Formula, Case, Theory, Remark, Result
additional Br atom in a-Ru50Ta50, "in one cell, at the highest saddle of the easiest endless path, with nearby atoms Ru 2.36, Ru 2.42, Ta 2.54, Ta 2.54, Ta 2.61, Ta 2.64 Å away, without zero-point energy", RPBE on rescaled r²SCAN geometries, not checked against measurements; for H in metallic glasses such barriers are mostly above the measured ones; a learned potential made the glass, "Ea,perm (per atom, vs. Br2 gas) 4.59 eV"
additional N atom in a-W2C, "in one cell, highest saddle point of the easiest endless diffusion path, with W neighbours at 1.88, 1.96, 2.15 and 2.16 Å, ZPE neglected", r²SCAN, not checked against measurements; the chain of hops may not join up in DFT; for H in metallic glasses such barriers are mostly above the measured ones; a learned potential made the glass, "Ea,perm (per atom, vs. N2 gas) 1.40 eV"
additional B atom in a-Ti42Si8N50, "in one cell, at the highest saddle of the easiest endless path, with nearby atoms N 1.39, Si 1.90, Si 2.14, Ti 2.15 Å away, without zero-point energy", PBEsol on rescaled r²SCAN geometries, "not checked against measurements; a cell of the glass isn't fully settled; the settled glass's own saddles weren't calculated, which makes the barrier unsure; for H in metallic glasses such barriers are mostly above the measured ones; a learned potential made the glass", "permeation activation energy of boron per atom, relative to α-rhombohedral B 1.89 eV"
additional Cl atom in a-Ta75Si25, "in one cell, at the highest saddle of the easiest endless path, with nearby atoms Si 2.34, Ta 2.37, Ta 2.38, Ta 2.40, Ta 2.80 Å away, without zero-point energy", RPBE on rescaled r²SCAN geometries, not checked against measurements; for H in metallic glasses such barriers are mostly above the measured ones; a learned potential made the glass, "Ea,perm (per atom, vs. Cl2 gas) 3.47 eV"